crystal	space group	case	theory	remark	result	measured
rutile VO2	-	-	LDA	-	magnetic moment per atom 0.33 μB/atom	-
rutile WO2	P4_2/mnm, no. 136	(110) facet, 3.5 Å film	PBE	-	electron work function 5.66 eV	WO2 (P21/c): work function = 4.95 eV
hexagonal MoP	-	(11-20) facet, 6.4 Å film	PBEsol	-	electron work function 4.63 eV	-
Si2 Ta1	I4/mmm, no. 139	-	PBEsol	-	lattice parameter a 3.256 Å; cell parameter along the c axis 8.150 Å; density ρ 9.117 g/cm^3; avg. NN distance rNN 2.666 Å; minimum interatomic distance 2.659 Å	Si2 Ta1 (P6222): density = 9.14 g/cm³ (given as specific gravity)
NaBiSeTe	R3m	(11-20) surface, 4.4 Å film	LAK	-	electron affinity χ 3.05 eV	-
Sb2Se2Te	-	sheet, under +1.5% of biaxial strain in its plane	PBE	doubtful	ionisation energy 5.11 eV	-
Mn1 P2 V1	Pmn2_1, no. 31	(010) facet, 5.3 Å film	PBE	doubtful	density of states N(E) averaged over approximately EF ± 0.2 eV 0.953 states/eV per atom	-
Ni1 Pd1 Si2	Pmn2_1, no. 31	Ag_Pd center, 1 in 8	AM05	doubtful: it includes the strain energy of another functional's geometry	substitution energy E_sub 2.18 eV	-
Hg2 Mg3 S2 Te3	Cm, no. 8	-	PBEsol	-	lattice parameter a 7.554 Å; lattice constant b 4.374 Å; cell parameter along the c axis 18.18 Å; density ρ 5.142 g/cm^3; avg. NN distance rNN 2.648 Å; average distance between Mg and its 4 nearest neighbours 2.710 Å	-
LaBi2	Cmce	Y substituting for La, 1 in 8	rev-vdW-DF2	doubtful	density of states N(E) averaged over approximately EF ± 0.4 eV 0.462 states/eV per atom	-
ordered Mg0.375Zn0.625Te	Pmm2, no. 25	neutral V_Mg center (site 2 of 2), 32-atom cell	PBE	doubtful: the moment doesn't fit the electron count, so bands are partly filled on this k-mesh	calculated largest gap near EF 1.287 eV; calculated occupied-unoccupied gap 0.000 eV	-
Fe2PtNi	Pmmm	(110) surface, 6.4 Å film	PBE	-	electron work function 4.95 eV	-